DFT results

r²SCAN predicts that Sc2Al (No. 194) has a spin magnetic moment μ_S on the scandium atom of 0.32 μ_B.
optB86b-vdW predicts that Sc2Co (No. 140) has a spin magnetic moment μ_S on the scandium atom of 0.00 μ_B and a spin magnetic moment μ_S on the cobalt atom of 0.00 μ_B.
revTPSS gives ScCo2 (Fd-3m) a spin magnetic moment μ_S on the scandium atom of 0.21 μ_B and a spin magnetic moment μ_S on the cobalt atom of 1.10 μ_B.
optB86b-vdW predicts that MgZn2-type ScFe2 has a spin magnetic moment μ_S on the scandium atom of 0.33 μ_B and a spin magnetic moment μ_S on the iron atom of 1.58 μ_B.
HSE06+D3 gives ScNi2 (Fd-3m) a spin magnetic moment μ_S on the scandium atom of 0.22 μ_B and a spin magnetic moment μ_S on the nickel atom of 0.21 μ_B.